First-principles data

[optB88-vdW//r2SCAN+rVV10] clean (0001) surface of ruthenium, reaction [S]* + Ru(tmm)(CO)3 → [S]Ru(tmm)(CO)2* + CO (Ru(tmm)(CO)3 = tricarbonyl(trimethylenemethane)ruthenium) at a full inhibitor layer of benzenethiol (bound by PhSH → C6H5* + S* + ½ H2; 1.9 per nm²), 1.57 nm² supercell (remark: not checked against measurements): ΔE, separated reactants → adsorbed products = -0.06 eV, net reaction energy with reactants and products at infinite separation = 0.15 eV
[optB88-vdW//rev-vdW-DF2] the reaction Zn(C2H5)2F* + MoF4* → Mo(C2H5)F4* + Zn(C2H5)F* on Mo(110) (remark: this method puts whole depositions too far uphill; a bond is so stretched that an adsorbate may be little more than its pieces): reaction energy at infinite separation of the adsorbed species = 0.20 eV
[optB88-vdW//r2SCAN+rVV10] amorphous SiO2 with 4.1 OH per nm², reaction O-[C5H13O2Si]* + MoF6 → O-MoF5* + [C5H13O2Si]F at a full inhibitor layer of trimethoxy(propyl)silane (bound by Si(nPr)(OMe)3 + H* → SiC5H13O2* + CH4O; 2.8 per nm²), less one molecule per cell,, 1.45 nm² cell (remark: not checked against measurements; one patch of a glass that a learned potential made; the separated products may be too high; the slab has a lower form): net reaction energy with reactants and products at infinite separation = 0.15 eV